According to r²SCAN, TiMo2AlC2(0001) (space group P63/mmc, #194) (top layer Al, then Mo) has a WF of 4.3 eV.
At the r²SCAN level, the (110) surface of YCuAgIn (space group F-43m) (ending in YCuAgIn over YCuAgIn) shows a vertical relaxation of surface yttrium (negative towards the centre of the slab) of 0.05 Å, a vertical relaxation of surface copper (negative towards the centre of the slab) of -0.18 Å, a vertical relaxation of surface silver (negative towards the centre of the slab) of 0.21 Å and a vertical relaxation of surface indium (negative towards the centre of the slab) of -0.04 Å.
According to r2SCAN+U, BaNiO2 (space group Cmcm, #63) has an E_f of -2.0 eV/atom.
At the r2SCAN+rVV10 level, NaCl-type yttrium antimonide(1 1 1) (top layer a half layer of Y, then Sb) shows a surface energy σ of 1.6 J m⁻².
At the r²SCAN level, BaIn2(1 1 0) (space group Imma, #74) (top layer In, then Ba) shows a WF of 2.9 eV.
At the r²SCAN level, the (101) surface of Hf2Pd2InSb (space group I-42d) (ending in Pd over HfSb, from the bulk band edges) shows an electron affinity (EA) of 3.7 eV.
At the r2SCAN+rVV10 with HSE06 band edges level, substitutional F on the Se site (FSe) in cinnabar-type mercury selenide (in the growth limit that most favours this defect) shows a formation energy E_f of the defect with charge +1 for a Fermi level at the top of the valence band of -0.11 eV and a formation energy E_f of the defect with charge -1 for a Fermi level at the top of the valence band of 1.76 eV.
At the r²SCAN level, the Ge–C complex (GeGa–CN) in wurtzite gallium nitride shows an association energy for (C_N-Ge_Ga)^{+1} formed from C_N^{0} + Ge_Ga^{+1} (isolated defects minus complex) of 0.41 eV and an association energy for (C_N-Ge_Ga)^{0} formed from C_N^{-1} + Ge_Ga^{+1} (isolated defects minus complex) of 0.96 eV.
At the r²SCAN level, zircon-type thulium vanadate(1 0 1) (top layer Tm, then 2 O, from the bulk band edges) (remark: 4f levels left out) shows an electron affinity (EA) of 2.9 eV.
At the r²SCAN level, Cu2ZnSiSe2S2(1 1 1) (space group Fmm2, #42) (top layer a half layer of Zn, then Se, from the bulk band edges) shows a VBM depth below vacuum of 4.7 eV.
According to HSE, silver sulfide(1 0 2) (space group Cmcm, #63) (top layer Ag2S, then Ag2S, from the bulk band edges) has a VBM depth below vacuum of 6.1 eV.
According to r2SCAN+rVV10 with HSE06 band edges, substitutional N on the Se site (NSe) in RbAgSe4 (space group P212121, #19) (4a (0.14, 0.36, 0.82)) has a full width at half maximum of the emission band at room temperature for hole capture at charge -1 of 0.38 eV.
At the HSE level, a Mo vacancy defect (VMo) in molybdenum sulfide selenide (space group P-3m1, #164) (remark: further charges may be stable) shows a trap level Et − Ev (0/-1) of 0.30 eV, a trap depth Ec − Et (0/-1) of 0.99 eV, a trap level Et − Ev (-1/-2) of 0.96 eV and a trap depth Ec − Et (-1/-2) of 0.34 eV.
At the HSE06 on a learned potential's paths level, Ca vacancy (v_Ca) diffusion in CaTi2O4 (space group Cmcm, #63) (ion charge: 2, path: the easiest) shows a migration barrier of 1.55 eV.
At the r²SCAN level, the (011) surface of SrLuCuSe3 (space group Cmcm) (ending in Cu over Se) shows a calculated surface bandgap Eg of 0.86 eV.
At the r2SCAN+rVV10 level, CdGa2SnAs4 (space group I-42m) shows a shortest Ga–As distance of 2.47 Å, a shortest Cd–As distance of 2.60 Å and a shortest Sn–As distance of 2.60 Å.
According to r2SCAN with HSE06 band edges, an interstitial H atom (H_i) in magnesium germanium arsenide (space group I-42d, #122) (in the growth limit that most favours this defect) has a formation energy E_f of the defect with charge +1 for a Fermi level at the top of the valence band of 0.87 eV, a formation energy E_f of the defect with charge 0 for a Fermi level at the top of the valence band of 2.33 eV, a formation energy E_f of the defect with charge -1 for a Fermi level at the top of the valence band of 2.94 eV and a formation energy E_f of the defect with charge -2 for a Fermi level at the top of the valence band of 4.97 eV.
According to r²SCAN, a random alloy of Zn0.875Mg0.125TiO3 (space group R-3) has a heat of mixing of -0.4 meV atom⁻¹, a regular solution parameter Ω of -0.016 eV per shared site, a calculated density of 5.04 g/cm³ and a relative excess volume V^E/V_Vegard of 0.0 %.
According to r²SCAN, N on Si's site next to interstitial Ni in diamond cubic Si (space group Fd-3m) (remark: the host may rearrange around N_Si–Ni_i(0)) has a trap level Et − Ev (+1/0) of -0.01 eV.
At the HSE level, C9H7NaO7(0 1 0) (space group P-1, #2) (top layer H, then O, from the bulk band edges) shows a VBM depth below vacuum of 6.5 eV.
According to r²SCAN, a dilute W solute in L12 Pt3Ag (space group Pm-3m) (remark: it replaces Ag; with a chemical potential of -0.16 eV for the replaced atom) has a ΔH_sol (elemental solute reference) of -1.91 eV.
At the HSE level, the vacancy–vacancy complex (VS–VS) in 2H-tungsten disulfide (remark: shallow levels aren't counted) shows a highest thermodynamically stable charge state of 0 e.
At the r2SCAN with HSE06 band edges level, an O vacancy defect (VO) in monoclinic dysprosium oxide (most favourable growth environment for this defect, position 4i, (x, y, z) = (0.03, 0, 0.66)) shows a formation energy E_f of the defect with charge +2 for a Fermi level at the top of the valence band of -7.35 eV, a formation energy E_f of the defect with charge +1 for a Fermi level at the top of the valence band of -3.67 eV, a formation energy E_f of the defect with charge 0 for a Fermi level at the top of the valence band of 0.66 eV, a formation energy E_f of the defect with charge -1 for a Fermi level at the top of the valence band of 5.77 eV and a formation energy E_f of the defect with charge -2 for a Fermi level at the top of the valence band of 11.14 eV.
According to r²SCAN, a neutral Ti vacancy defect (VTi) in Ti4CN3 (space group P2/c, #13) (Wyckoff site 4g, x = 0.25, y = 0.37, z = 0.49, titanium-rich environment) has an E_f of 4.1 eV.